First-principles data

Within r²SCAN+rVV10, Fe replacing Bi in alpha-Bi2Se3 is found to have an unpaired-spin count for q = 0 of 5, an unpaired-spin count for q = -1 of 4, a m_loc(Fe), q = 0, PAW-sphere projection of 3.73 μB and a m_loc(Fe), q = -1, PAW-sphere projection of 3.46 μB.
Within r²SCAN+rVV10, the reaction O-VO(OiPr)2* + H2O + H2O → O-VO(OH)(OiPr)* + iPrOH + H2O (co-reactant's ligand exchange; following O-H* + VO(OiPr)3 → O-VO(OiPr)2* + iPrOH; the grafted V is bonded to one O of the surface) on α-cristobalite SiO2(101) with 4.9 Q3 silanols (single Si-OH) per nm² (surface supercell of 1.63 nm²) is found to have a formed V-O bond length in the final state (FS) of 1.78 Å.
Within harmonic transition-state theory on RPBE//rev-vdW-DF2, the (CH3)3CN ligand dissociation Mo((CH3)3CN)2Cl2* → Mo((CH3)3CN)Cl2* + (CH3)3CN* on molybdenum(110) at an Zn precoverage of 14.3 nm⁻² (A = 1.75 nm²) (remark: an adsorbed state may be short-lived; the barrier may be far too high, as the top wasn't joined to the reactant; no saddle, as the path falls straight to the products; may be too fast, as any rise to the separated fragments isn't counted; the reactant is unbound in this method, so this means little) is found to have a base-10 logarithm of the forward reaction rate constant in s⁻¹ at 200 °C of -1.0, a base-10 logarithm of the forward reaction rate constant in s⁻¹ at 300 °C of 1.3 and a base-10 logarithm of the forward reaction rate constant in s⁻¹ at 400 °C of 2.9.
An ordered monolayer of the carboxylic acid C12H22O2 (R-COOH → RCOO* + H*, R = undec-10-enyl, H* on a surface anion) on unpassivated (110) face of rutile-structured SnO2 was studied in BEEF-vdW on rev-vdW-DF2 geometries (remark: not checked against measurements; sensitive to the slab's thickness; a small difference, which magnifies errors), where its differential reaction energy per molecule from 2.33 to 3.11 molecules/nm² (negative = favorable) equals -2.3 eV.
Y replacing Zr in monoclinic ZrO2 (μ_tot(q = +1) = 2 μB, μ_tot(q = 0) = 1 μB, q = +1 in a metastable atomic configuration) was studied in HSE06 + one-dimensional multiphonon theory (remark: the same atoms are lower as another defect; the host also self-traps holes; from an extrapolated curve; such values missed their lab check badly, and real capture can be far faster), where its hole-capture cross section of the 0 charge state at room temperature, direct multiphonon process equals 5.2e-16 cm², its hole-capture cross section of the 0 charge state at 150 K, direct multiphonon process equals 6.2e-17 cm², its hole-capture cross section of the 0 charge state at 450 K, direct multiphonon process equals 1.6e-15 cm², its nonradiative hole capture coefficient at room temperature, direct multiphonon emission, for a centre initially in charge state 0 equals 3.3e-09 cm³/s and its activation energy of the hole capture cross section near 300 K for charge state 0 equals 0.08 eV.
Co replacing Ti in rutile TiO2 [No. 136] (charge -2, spin 3/2, about D2h symmetry, nucleus: O with 2 Ti at 1.86 to 1.87 Å and 1 Co at 2.08 Å, 2.08 Å from the atom with the most spin, mean of 4 alike) was studied in HSE06, where its oxygen-17 hyperfine interaction tensor eigenvalue closest to zero equals -9.78 MHz, its principal component of A(¹⁷O) with the second-largest magnitude equals -10.4 MHz, its principal component of A(¹⁷O) with the largest absolute value equals -16.8 MHz and its core contribution to the ¹⁷O Fermi contact term equals 1.36 MHz.
Within r²SCAN+rVV10 with PBEsol's Born charges and ε∞, perovskite BaZrO3 with 1 In for Zr and 1 Ta for Zr in 8 formula units (lowest arrangement found, stress-free, space group P-1, pseudocubic axes a ≤ b ≤ c, single domain at 0 K and fixed strain) (remark: not checked against measurements; its symmetry isn't settled) is found to have a differential permittivity along b averaged over fields from −1 to +1 MV/cm of 52.5, an induced dipole moment per unit volume along b in a 1 MV/cm field of 4.56 μC/cm2 and an energy storage density at 1 MV/cm along b of 2.27 J/cm³.
An O vacancy complexed with Li replacing Ga in β-Ga2O3 (4 O around the Ga site (mean 1.84 Å) and 3 Ga around the O site (mean 1.91 Å), M = 2 μ_B for charge +2, 1 μ_B for charge +1) was studied in HISS (remark: such values missed their lab check), where its vertical emission energy for radiative electron capture at charge state +2 equals 2.64 eV.
Within HSE06, Y replacing Al complexed with Ti replacing Al in w-AlN (charge -1, spin 1, about Cs symmetry, nucleus: Al with 4 N at 1.81 to 1.92 Å, 3.32 Å from the atom with the most spin, mean of 2 alike) (remark: the sign means little, as η is near 1) is found to have a ²⁷Al C_Q of 5.93 MHz and a nuclear quadrupole coupling asymmetry η of 0.97.
Within transition-state theory on r²SCAN+rVV10 with PBEsol's prefactor, a single Al adatom at an A-type step on Al(111) with Ti in every other edge site (remark: this method missed its lab check on barriers; probably depends on the cell's size; the slab's magnetism may be an artefact; the added element's arrangement is assumed) is found to have a hopping rate per path for step descent at 25 °C of 230000 s⁻¹, a hopping rate per path for step descent at 100 °C of 7e+06 s⁻¹, a hopping rate per path for step descent at 250 °C of 3.3e+08 s⁻¹ and a hopping rate per path for step descent at 400 °C of 2.9e+09 s⁻¹.
Within r²SCAN on r²SCAN+rVV10 geometries, a surface Ti atom (bonded to 5 N and H, and to B of the adsorbate; 0.1 Å below the adsorbate-free surface's top heavy atom) beside the adsorbed product of the step BH3 → BH2* + H* on clean TiN(100) (adsorbate coverage of 0.86 per nm²) (remark: the product may have lower forms) is found to have a ground-state Bader charge of Ti of 1.83 e and a Bader charge on Ti in the core-hole state, including the charge of the hole of 1.45 e.
Within r2SCAN, Cl substituting for Si at the coincidence interface of tetragonal MoSi2(110) with N-terminated WC-type TaN(0001) (preferred site, area per solute 0.71 nm², surface cell ratio 4:9, relative rotation 0.1°, residual TaN strain 2.8% / 2.5%) (remark: an idealized interface, with no sites tried inside the TaN) is found to have a d_min(Cl-Mo) at the Cl solute of 2.69 Å, a d_min(Cl-Si) at the Cl solute of 2.72 Å, a d_min(Cl-N) at the Cl solute of 2.96 Å, a net atomic charge of the Cl solute (Bader) of -0.58 e and a Voronoi volume of the Cl solute of 19.0 Å³.
Within r²SCAN+rVV10, AsH3/hexagonal La2O3(0001) (clean) (non-dissociative adsorption, θ = 0.83 nm⁻²) is found to have a net Bader charge of the adsorbate of 0.01 e and a vacuum level shift ΔE_vac due to adsorption of -0.11 eV.
An O atom (bonded to 3 Ga; 2.97 Å from the defect) at an O vacancy (charge +2; the missing O was bonded to 2 Ga and 1 Zn; nearest metals Ga at 1.8 Å, Zn at 2.3 Å, Ga at 2.4 Å, Ga at 3.1 Å and Ga at 3.1 Å) in amorphous Ga-Zn oxide (Ga:Zn = 2:1) was studied in HSE06 on r²SCAN geometries (remark: such values missed their lab check; a learned potential made the glass), where its ¹⁷O C_Q equals 5.81 MHz.
K migration by the vacancy mechanism in ZrN [Fm-3m] (on Zr's site, paired with a vacancy of Zr) was studied in optB86b-vdW on r²SCAN geometries (remark: the same calculation in r2SCAN missed its lab check), where its activation energy for diffusion with a frozen-in vacancy concentration equals 4.14 eV.
loss of CH3 from adsorbed AlH(CH3)2, giving AlH(CH3)* and CH3*, on Al-terminated Al3Ta(110) already carrying 8.6 CH3O per nm² (A = 1.4 nm²) was studied in RPBE//rev-vdW-DF2 (remark: the layer has a lower arrangement that the search missed; the surface itself rearranges; the layer rearranges into a higher form than its reference, and a lower one may exist; only an estimate, as no saddle converged), where its transition-state energy relative to the gas-phase reactant equals 2.30 eV.
the gas-phase product complex Ti(CH3CH(CH3)O)3(CH3O)·CH3CH(CH3)OH from the protonolysis Ti(CH3CH(CH3)O)4 + CH3OH (calculated as a singlet) was studied in ωB97X-D3(BJ), where its Ti-O bond length (bond that breaks during the reaction) equals 2.36 Å, its Ti–O Mayer BO (bond cleaved in the reaction) equals 0.29, its H-O bond length (bond that breaks during the reaction) equals 2.06 Å, its H–O Mayer BO (bond cleaved in the reaction) equals 0.00, its Ti–O distance (bond formed in the reaction) equals 1.85 Å and its Mayer bond order for the titanium–oxygen bond established in the course of the reaction equals 0.88.
Within DLPNO-CCSD(T)/CBS//B3LYP-D4 plus ωB97M-V/SMD solvation, the aqueous reaction SiF3(SiH3) + NH2OH → SiF3(ONH2) + SiH4 (undissociated molecules at 1 mol/L in pure water, no explicit solvent) (remark: checked against only a few measurements) is found to have a reaction free energy at 25 °C of -102.1 kJ/mol.
Within LAK on r²SCAN geometries, an In atom (bonded to 5 O; 2.92 Å from the defect) at interstitial H (charge -1; as a hydroxyl; nearest metals Zn at 2.4 Å, Zn at 2.4 Å, Zn at 2.7 Å, Zn at 2.8 Å and Zn at 2.9 Å) in amorphous In-Zn oxide (In:Zn = 1:3) (remark: such values missed their lab check, which had only other elements; a learned potential made the glass; it may ionize in a larger cell; metals trap two of the electrons, and in HSE06 such forms are almost never as stable as charge +1; includes a lasting rearrangement of the glass) is found to have a C_Q(¹¹⁵In) of 147 MHz.
The reaction HCl(g) → HCl(surface, split or whole) on Si(111)-(2×2) adatom/rest-atom model + 0.7 HCl/nm² (adsorbed on the bare surface) (cell area 1.53 nm²) was studied in r²SCAN+rVV10 (remark: this method missed its lab check on metals; a rebuilt layer, which a real surface needn't reach), where its ΔE_r averaged over coverage from 0 to this value equals -3.07 eV.
Within ωB97M-V//ωB97X-D3(BJ), the gas-phase dissociation Mg(SiMe3)Cl⁻ → Mg(SiMe3)⁻ + Cl (remark: not checked against measurements) is found to have a ΔE of dissociation at 0 K of 4.52 eV.
CHOH adsorbed on Ru(0001) already carrying 11.8 F adatoms per square nanometre (A = 1.02 nm²) was studied in rev-vdW-DF2 (remark: this method missed its lab check on clean surfaces), where its ΔE_form with CH4, H2O and H2 gases as the energy reference equals 1.34 eV.
Vanadium replacing Ti in Ti2AlC [No. 194] was studied in RPBE on r²SCAN geometries (remark: not checked against measurements), where its defect formation energy of dissolved V, chemical potentials fixed by bulk V and bulk Ti equals 0.37 eV.
Si replacing Ga complexed with Li replacing Ga in wurtzite GaN [No. 186] (charge 0, Cs symmetry, local vibrational mode: the 2nd highest of 11, mostly of atoms other than the defect's Si and Li) was studied in r2SCAN (remark: may lie within the host's longitudinal optical band), where its harmonic wavenumber equals 767 cm^-1 and its wavenumber ν̃ in the harmonic approximation (Si-30 replacing Si-28 on the defect's Si site) equals 765 cm^-1.